1. Ca₃Sb₂S₄Te₂ [C2/m]: r2SCAN+D3(BJ) lattice parameter a 7.059 Å, unit cell dimension b 4.075 Å, unit-cell edge length c 20.10 Å
2. Mg₃CdCu₆Si₂ [P3m1]: MACE-MPA-0 (machine-learned potential) E_f -0.18 eV per atom
3. TiAl₅ [Cmmm], neutral Al vacancy defect (site 1 of 3), 36-atom simulation cell: DFT-PBEsol DOS within ~0.4 eV of E_F 0.569 states/eV per atom
4. AlSiO₃ [P3̄1m]: DFT-r2SCAN mean atomic volume 10.7 Å^3/atom
5. CaRhAsF [P4/nmm]: DFT-PBEsol elastic stiffness coefficient c33 102.4 GPa, elastic stiffness coefficient c44 46.36 GPa, isotropic Poisson ratio (VRH) 0.285, polycrystalline longitudinal elastic wave velocity v_l 4.883 km/s, polycrystalline transverse sound velocity 2.677 km/s, Θ_D (elastic) 351.3 K
6. YPtPdIn, thin film exposing the (110) face, thickness ~12 Å, Al replacing the outermost In atoms: DFT-PBEsol work function Φ 3.54 eV
7. InTaOBr₄ [C2], two-dimensional structure, layer count 4: rVV10 hole effective mass (harmonic mean over directions) 0.395 m_0
8. Ge₄SeTe₃ [P2/c]: HSEsol calculated bandgap 0.67 eV
9. CrRu₂(100) slab [C2/m], t_film = 4.6 Å: DFT-PBEsol work function Φ 4.49 eV
10. MgYPd5As2 [P4/mmm]: MACE-MPA-0 (machine-learned potential) Hill shear modulus 22.34 GPa, Hill-averaged Young's modulus 62.52 GPa, elastic stiffness coefficient c11 149.1 GPa, elastic stiffness coefficient c12 56.50 GPa, elastic stiffness coefficient c13 97.78 GPa, elastic stiffness coefficient c33 140.1 GPa
11. CdInSbS [R3m], Cu substituting for Cd, substituted fraction x = 1/7: DFT (LDA) (remark: doubtful: it includes the strain energy of another functional's geometry) energy of substitution 0.95 eV
12. Mg₂ZnTe₃(010) slab [Cc], t_film = 6.7 Å: rev-vdW-DF2 electron affinity (EA) 3.69 eV
13. MgAgCu₂, thin film exposing the (100) face, thickness ≈ 10 Å, indexed as {110} in the underlying tetragonal cell: SOGGA DOS within ~0.2 eV of E_F 0.428 states/eV per atom
14. GaAl₂As₂Sb(010) slab [Imm2], t_film = 6.2 Å: HSE12s calculated minimum direct band gap 1.382 eV
15. juangodoyite Na2CuC2O6 [P21/c], Li substituting for Na, 1 in 8: DFT-r2SCAN lattice parameter a 5.564 Å, unit cell dimension b 8.063 Å, unit-cell edge length c 6.145 Å, mean dopant–neighbour distance over the 6 closest atoms 2.293 Å, change in average atomic volume -1.369 %
16. VMn3Se6 [R3], Ti substituting for Mn (site 2 of 3), 1 in 9: DFT-HSE06 (remark: not the ground state) net μ_spin per cell 39.03 Bohr magnetons, largest single-site spin moment (m_max) 4.170 Bohr magnetons
17. ZrPt₆Sn [P4/mmm], Hf substituting for Zr, substituted fraction x = 1/4: DFT-HSE06 DOS within ~0.4 eV of E_F 0.223 states/eV per atom
18. Cr₂TeO₆(001) slab [P4₂/mnm], t_film = 18.3 Å: DFT-r2SCAN surface formation energy 1.62 J/m^2
19. Tl₃TaS₃Se [R3m]: r2SCAN+rVV10 calculated widest band gap in the vicinity of the Fermi level 2.468 eV, calculated electronic gap between occupied and empty levels 2.468 eV
20. Sc₃In₂Al [P4/mmm], Ge substituting for In, substituted fraction x = 1/8: DFT-r2SCAN energy of substitution 0.05 eV
21. TiMoCu [P4/nmm], neutral Cu-on-Ti antisite, 24-atom cell, from the pure elements: DFT-r2SCAN formation enthalpy 1.42 eV
22. BaCaCdSb₂ [Cmc2₁], neutral Cd self-interstitial, 30-atom simulation cell: DD-RSH-CAM calculated widest band gap in the vicinity of the Fermi level 0.311 eV, calculated electronic gap between occupied and empty levels 0.311 eV
23. Nb₄AgSnC₂ [P6̄m2], neutral antisite Ag on the Sn sublattice, supercell size: 32 atoms, reference: pure elements: MACE-MPA-0 (machine-learned potential) formation enthalpy 0.69 eV
24. RuNi₃Al₄(110) slab [P4/mmm], t_film = 6.2 Å: DFT-HSE06 work function Φ 4.82 eV